Computed values

Formula; Symmetry; Case; Functional; Remark; Equilibrium activation energy for diffusion by the Co vacancy mechanism, relative to its most stable site (Co-rich limit) [eV]; Equilibrium activation energy Q for diffusion via Co vacancies in the Si-rich limit, measured from its lowest-energy site [eV]
CoSi2 (cobalt disilicide); No. 225; Sc in solid solution, element-rich limits at μi = μi(pure element) or where a vacancy formation energy reaches zero, other compounds neglected; r2SCAN; "this method missed its lab check; this route is in doubt"; 5.83; 2.76